First-principles data

Within r2SCAN+rVV10, the (022̄1) face of Nb₂CuAl₃ (R3̄m) is found to have a work function of 4.40 eV.

The (121) face of Sc₂Ge₃ (Immm) was studied in r2SCAN meta-GGA, where its work function equals 3.95 eV.

The (101) face of In₃Sb₂Te (Immm) was studied in r2SCAN+rVV10, where its work function equals 4.57 eV.

Within r2SCAN meta-GGA, the (0001) face of YHf₂N₃ (P3̄m1) is found to have a work function of 3.61 eV.

Within r2SCAN meta-GGA, the (013) face of AcHg₂O (P2₁/m) is found to have a work function of 2.94 eV.

The (100) surface of Ag5Te3 (I4/mcm) was studied in r2SCAN+rVV10, where its work function equals 4.69 eV.

Within r2SCAN meta-GGA, the (210) face of CsCl-type MnZn is found to have a work function of 4.23 eV.

Within r2SCAN meta-GGA, the (110) face of Cu₆Ag (Immm) is found to have a work function of 4.72 eV.